DFT results

compound & symmetry & method & bulk modulus in HSE06 [GPa] & shear modulus in HSE06 [GPa] & Young's modulus in HSE06 [GPa] \\
\hline
AlK2F5 & P4/mmm, no. 123 & HSE06 & 28 & 15 & 39 \\